Simulation summary

According to r2SCAN+U, RbMnHP3O10 in C2/c (remark: has imaginary modes; without LO-TO splitting) has a top zone-centre optical mode of 1420 cm⁻¹. At the HSE06+SOC level, p-type conduction in Bi4Te5Se in C2/m shows a thermopower at 600 K for a doping level of 1e+18 cm⁻³ of -31 μV/K, a thermopower at 600 K for a doping level of 1e+19 cm⁻³ of -31 μV/K, a thermopower at 600 K for a doping level of 1e+20 cm⁻³ of -23 μV/K and a thermopower at 600 K for a doping level of 1e+21 cm⁻³ of 38 μV/K. At the DFT (r2SCAN) level, Al2SnO(BO3)2 in R32 (remark: without LO-TO splitting) shows a top zone-centre optical mode of 1277 cm⁻¹. At the DFT (r2SCAN) level, LaBi2O4I in P4/mmm shows a phonon frequency ω of the mode with the highest Raman intensity of 53 cm⁻¹, a percentage of the total Raman spectral area in the strongest line of 50, an absolute Raman efficiency of the dominant peak of 750 ×10⁻⁹ per cm per sr, a sum of the scattering efficiencies of all Raman lines of 1500 ×10⁻⁹ per cm per sr and an average electronic contribution to the dielectric constant of 6.08. At the r2SCAN+SOC level, electrons in MgPdF6 in R-3 (remark: The electrons are so heavy that they may hop rather than move in bands, which the calculation assumes) shows a thermopower at 600 K for a doping level of 1e+18 cm⁻³ of -857 μV/K, a thermopower at 600 K for a doping level of 1e+19 cm⁻³ of -659 μV/K, a thermopower at 600 K for a doping level of 1e+20 cm⁻³ of -460 μV/K and a thermopower at 600 K for a doping level of 1e+21 cm⁻³ of -261 μV/K. At the HSE06+SOC level, p-type conduction in cubic double perovskite Sr2MgTeO6 shows a thermopower at room temperature for a doping level of 1e+18 cm⁻³ of 713 μV/K, a thermopower at room temperature for a doping level of 1e+19 cm⁻³ of 515 μV/K, a thermopower at room temperature for a doping level of 1e+20 cm⁻³ of 320 μV/K and a thermopower at room temperature for a doping level of 1e+21 cm⁻³ of 144 μV/K. According to DFT (r2SCAN), larnite (dicalcium silicate) has a Fröhlich α for holes of 12 and a dimensionless Fröhlich coupling strength for conduction electrons of 2.6. According to DFT (r2SCAN), Na2MgSiO4 in Pc has a heat of formation of -2.67 eV atom⁻¹. According to r2SCAN+SOC, n-type conduction in Zn2Sn2AsP3 in C2 has a thermopower at 600 K for a doping level of 1e+18 cm⁻³ of -315 μV/K, a thermopower at 600 K for a doping level of 1e+19 cm⁻³ of -185 μV/K and a thermopower at 600 K for a doping level of 1e+20 cm⁻³ of -158 μV/K. At the DFT (r2SCAN) level, Zr2RuPdBi2 in I-42d (at 300 K) shows a frequency ω at which the normalized cumulative κL reaches 50% of 50 cm⁻¹ and a frequency ω at which the normalized cumulative κL reaches 90% of 89 cm⁻¹. At the HSE06+SOC level, p-type conduction in YAgMgTe3 in P21/m shows a maximum PF/τ at room temperature with a Seebeck coefficient of at least 100 μV/K in magnitude of 3.1 ×10¹⁰ W/(m K² s). According to DFT (r2SCAN), bismuth oxytelluride in I4/mmm has a DOS-weighted average phonon frequency ωav of 181 cm⁻¹, a Debye temp. (from avg. phonon frequency) of 346 K, a largest phonon band gap of 62 cm⁻¹, a zero-point energy of 33.6 meV atom⁻¹ and a specific heat at constant volume at 298 K of 0.197 J/(g K). According to DFT (r2SCAN), Cu2InAlSeS3 in P1 has a static relative permittivity of 9.8. At the r2SCAN+U level, Mg14CoVO16 in P4/mmm (at 300 K) shows a κph of 31 W/(m·K), an isotopically pure lattice thermal conductivity of 33 W/(m·K), a lattice thermal conductivity at a crystallite size of 100 nm of 14 W/(m·K), a phonon thermal diffusivity Dph of 9.5 mm²/s, a constant-volume volumetric heat capacity ρc_v of 3.30 MJ/(m³ K) and an anharmonic phonon linewidth as a percentage of phonon frequency (weighted by heat capacity) of 0.76. At the r2SCAN+rVV10 level, Ba2NCl in R-3m (remark: without LO-TO splitting) shows a top zone-centre optical mode of 369 cm⁻¹. According to r2SCAN+U, SrNi2(PO4)2 in P-1 (at 300 K) has a lattice thermal conductivity κL in the a direction of 2.9 W/(m·K), a lattice thermal conductivity along the b axis of 2.0 W/(m·K) and a c-axis lattice thermal conductivity of 2.1 W/(m·K).